Crystal & Symmetry & Case & Theory & Electron affinity [eV] \\
\hline
(10-11)-oriented Li2B10H10 surface & P6422, No. 181 & H (out of BH4) termination above half a plane of H, B, LiH, BH3 (out of BH4) and B, from the bulk band edges & HSE06 hybrid DFT & 1.31 \\